- gallium monoarsenide, Ti on the Ga site, net charge: -1, number of unpaired electrons: 2: DFT-r2SCAN direction-independent on-site spring constant k of titanium 11.0 eV/Å²